Simulation summary

compound, space group, case, method, result
Cd3 Pd3 Sb2, Pm, +3% biaxial strain in the (010) plane, PET-OMat-S (machine-learned potential), E_strain 6.309 meV/atom; direction-averaged in-plane stress σip (positive for tension) 1.371 GPa
As3 Bi1 Fe4 Li4, P4mm, -0.8% uniaxial strain along [001], MACE-MPA-0 (machine-learned potential), E_strain 0.253 meV/atom; uniaxial tensile stress (negative in compression) -0.643 GPa
ordered Sn0.75Si0.25C, P-43m, +0.75% biaxial strain in the (001) plane, GGA-PBE, E_strain 1.205 meV/atom; direction-averaged in-plane stress σip (positive for tension) 1.816 GPa
CoPt2Ni, Pmmm, +3% biaxial strain in the (100) plane, PET-OMat-S (machine-learned potential), E_strain 26.94 meV/atom; direction-averaged in-plane stress σip (positive for tension) 10.47 GPa
ordered Hg0.5Zn0.5Se, P3m1, -2.4% uniaxial strain along [1-100], PET-OMat-S (machine-learned potential), E_strain 2.382 meV/atom; uniaxial tensile stress (negative in compression) -1.151 GPa
ordered Ge0.4Si0.6, R-3m, "+4.5% biaxial strain in the (11-20) plane, other dimensions held", Tersoff (force field), E_strain 51.79 meV/atom; direction-averaged in-plane stress σip (positive for tension) 7.944 GPa
ordered Ge0.75Si0.25, R-3m, "+3% biaxial strain in the (0001) plane, other dimensions held", GFN1-xTB (tight binding), E_strain 20.57 meV/atom; direction-averaged in-plane stress σip (positive for tension) 4.219 GPa
K2 La2 O7 Sr3, Immm, "+2.4% uniaxial strain along [100], other dimensions held", GGA-PBEsol, E_strain 4.258 meV/atom; uniaxial tensile stress (negative in compression) 3.361 GPa
Bi2Sb2Se3Te3, R3m, "-3% biaxial strain in the (0001) plane, other dimensions held", PBE+D3(BJ), E_strain 19.48 meV/atom; direction-averaged in-plane stress σip (positive for tension) -3.706 GPa
Ga5P2As3, R3m, -3% biaxial strain in the (0001) plane, GFN1-xTB (tight binding), E_strain 18.69 meV/atom; direction-averaged in-plane stress σip (positive for tension) -4.505 GPa
Al3 As1 P2, P3m1, "-2.4% biaxial strain in the (0001) plane, other dimensions held", PW91, E_strain 15.89 meV/atom; direction-averaged in-plane stress σip (positive for tension) -5.136 GPa
InGaPAs, R3m, "+1.5% uniaxial strain along [11-20], other dimensions held", GGA-PBE, E_strain 1.800 meV/atom; uniaxial tensile stress (negative in compression) 1.595 GPa